Calculated properties

HSE06 run on FeSeO [P2_1/c, #14], +1.2% (100) biaxial strain finished: lattice constant a = 5.315 Å, lattice constant b = 5.300 Å, lattice constant c = 5.414 Å, density = 6.764 g/cm³, mean distance to the nearest neighbour = 1.909 Å, shortest distance from Se to its first shell of neighbours = 1.848 Å
SOGGA run on rock-salt YSe, -0.8% [001] uniaxial strain finished: density of states within about 0.2 eV of the Fermi level = 0.477 states/eV per atom, mean Fermi velocity = 8.663 10⁵ m/s, energy relative to the unstrained cell = 0.997 meV/atom, uniaxial stress, positive in tension = -1.784 GPa
HSE06 run on Nb8Sn3AuC4 [Imm2, #44], at a pressure of 6 GPa finished: density of states within about 0.4 eV of the Fermi level = 0.380 states/eV per atom
PBEsol run on CeFeSi [P4/nmm, #129], +0.75% (001) biaxial strain finished: density of states within about 0.2 eV of the Fermi level = 1.718 states/eV per atom, spin polarisation near the Fermi level = 32.06 %, largest spin moment on one atom = 0.201 μB, energy relative to the unstrained cell = 1.504 meV/atom, mean in-plane stress, positive in tension = 1.842 GPa
CAM-B3LYP run on SC16 GaAs, -3% [111] uniaxial strain finished: energy relative to the unstrained cell = 9.211 meV/atom, uniaxial stress, positive in tension = -4.583 GPa
r2SCAN+rVV10 run on Cu2MnHfS4 [I-42m], +2% biaxial strain in the (010) plane finished: magnetic moment = 0.00 μB per atom
r2SCAN run on CoRh3Bi4P4 [P1, #1], -2% (100) biaxial strain finished: lattice constant a = 6.331 Å, lattice constant b = 6.206 Å, lattice constant c = 6.232 Å, density = 9.842 g/cm³, mean distance to the nearest neighbour = 2.398 Å, shortest distance from P to its first shell of neighbours = 2.226 Å
SCAN+rVV10 run on GaSb4P2As3 [R3m, #160] (remark: doubtful: it includes the strain energy of another functional's geometry) finished: formation energy = 0.16 eV per atom